We ran r²SCAN on GaIr5W4 in P4/mmm and found that its worst-axis ρ0λ is 18.0 ×10⁻¹⁶ Ω m².